Computed values

PBEsol ΔSCF on r2SCAN+rVV10 geometries gives a surface O atom (bonded to 3 Mo, and to Hf of the adsorbate; 0.2 Å above the adsorbate-free surface's top heavy atom; one of 2 alike) beside intact adsorbed HfCp(NMe2)3 on Mo(110) surface with a 1/2 ML (2×1) oxygen overlayer in threefold sites (adsorbed at an areal density of 0.89/nm²) (remark: its lab check passed, but had no case like this; at best metastable, as a reacted form is lower) an O 1s BE (vs. EF, one-point calibration to experiment) of 530.70 eV.
PBEsol ΔSCF on r2SCAN+rVV10 geometries gives a surface O atom (bonded to 3 Al; 3.7 Å below the adsorbate-free surface's top heavy atom) beside intact adsorbed AlEt3 on am-Al2O3 with a surface F concentration of 7.2 at./nm² (adsorbed at an areal density of 0.90/nm²) (remark: its lab check passed, but had no case like this; one small patch, and a learned potential made the glass; the surface is metastable, as it has a lower form; partly dissociated, with a bond stretched by over 18%; a bond of the surface opens) a BE(O 1s) relative to E_vac of the surface prior to adsorption (single-line experimental calibration) of 537.47 eV and an oxygen 1s core-electron binding energy shift (ΔCEBE) from the same level in the substrate of -0.27 eV.
r2SCAN ΔSCF on r2SCAN+rVV10 geometries gives an O atom (bonded to H and C) of intact adsorbed EtCOOH on pristine iridium (111) substrate (adsorbed at an areal density of 0.98/nm²) (remark: its lab check passed, but had no case like this) an O 1s BE (vs. EF, one-point calibration to experiment) of 533.09 eV.
HSE06 ΔSCF on r2SCAN+rVV10 geometries predicts that an O atom (in CH2O2; bonded to H and C) of reacted HCOOH (inserted into a surface Si-Si bond) on Cl–Si(100)(2×1) with one Si–Cl bond per dimer atom (adsorbed at an areal density of 0.85/nm²) (remark: other products may be lower) has a BE(O 1s) relative to E_vac of the surface prior to adsorption (single-line experimental calibration) of 538.52 eV.
r2SCAN ΔSCF on r2SCAN+rVV10 geometries gives an O atom (in O3Ru; bonded to Ru, and to Si and Ni of the surface) of reacted RuO4 (split into O3Ru (on Ni and Si) and O (on Si)) on clean (010)-oriented NiSi surface (Pnma convention, b shorter than a and c) (adsorbed at an areal density of 0.89/nm²) (remark: its lab check passed, but had no case like this; the thin slab distorts; the surface is metastable, as it has a lower form; other products may be lower) an O 1s BE (vs. EF, one-point calibration to experiment) of 530.30 eV.
PBEsol ΔSCF on r2SCAN+rVV10 geometries predicts that an O atom (bonded to 2 H, and to Hf of the surface; donating an H bond to O) of intact adsorbed H2O on HfO2(-111) (monoclinic, clean surface) (adsorbed at an areal density of 0.76/nm²) (remark: its lab check passed, but had no case like this; at best metastable, as a reacted form is lower) has a BE(O 1s) relative to E_vac of the surface prior to adsorption (single-line experimental calibration) of 538.17 eV and an oxygen 1s core-electron binding energy shift (ΔCEBE) from the same level in the substrate of 2.52 eV.
PBEsol ΔSCF on r2SCAN+rVV10 geometries predicts that a surface O atom (bonded to Ga, and to Ta of the adsorbate; 0.3 Å above the adsorbate-free surface's top heavy atom) beside the adsorbed product of the step O-TaCl4* + H2O → O-TaCl3(OH)* + HCl (earlier: TaCl5 binds at O-H and loses Cl as HCl) on amorphous InGaZnO4 with 6.9 OH per nm² (coverage 0.86 per nm²) (remark: its lab check passed, but had no case like this; one small patch, and a learned potential made the glass; the surface is metastable, as it has a lower form; the product may have lower forms) has a BE(O 1s) relative to E_vac of the surface prior to adsorption (single-line experimental calibration) of 536.24 eV and an oxygen 1s core-electron binding energy shift (ΔCEBE) from the same level in the substrate of 1.59 eV.
LAK ΔSCF on r2SCAN geometries predicts that an added O atom (bonded to 5 Ta at 2.11 to 2.54 Å; in the electrode's outer plane) at O on N's site (in the electrode's outer plane) in a stack of monoclinic HfO2(001) film with TaN(001) top and bottom electrodes (remark: atoms' shifts narrowly missed their lab check; one small model of the interface; the stack has a lower, rebuilt form; the oxide's binding energies are probably too high) has an O 1s BE (vs. EF, calibrated to one measured line) of 531.67 eV.